According to GGA-PBEsol, Cu substituting for Ni (9-fold site) in Hf2TiPt2Ni2As4 (space group Pm) (1 in 6) has a ΔE_sub of 0.90 eV. At the optB88-vdW level, Sc at the Ta position (Sc_Ta) in TaLaBa₂O₆ (space group C2/m) (1 in every 4 substituted) shows a M_tot per cell of 2 μB and a largest on-site spin moment of 0.239 μB. According to r²SCAN, Ga at the Zn position (Ga_Zn) in In₂ZnSiO₆ (space group R3̄) (1 in every 4 substituted) has a ΔE_sub of 0.73 eV. According to r2SCAN+rVV10, Ru₇Ba₂O₁₈ (space group P1̄) (remark: doubtful: it includes the strain energy of another functional's geometry) has a formation energy per atom of -1.53 eV/atom. At the GGA-PBEsol level, C at the N position (C_N) (4-fold site) in Ca₃Li₄Si₂N₆ (space group C2/m) (1 in every 12 substituted) shows a M_tot per cell of 1 μB and a largest on-site spin moment of 0.316 μB. At the r²SCAN level, the (001) surface of In5Sn2 (space group C2/m) (22.1 Å film) shows a vacuum work function of 4.02 eV. At the r2SCAN+rVV10 level, Ru at the Bi position (Ru_Bi) in Bi₂Si₃O₉ (space group P6₃/m) (1 in every 4 substituted) (remark: doubtful: the run may have ended in a false, metastable or unconverged electronic or spin state) shows a calculated widest gap in the density of states around E_F of 1.332 eV and a calculated electronic gap between occupied and empty levels of 0.000 eV. According to EAM (force field), CuPt₂W (space group P4/mmm) (remark: without LO-TO splitting) has a highest optical phonon frequency at Γ of 200 1/cm.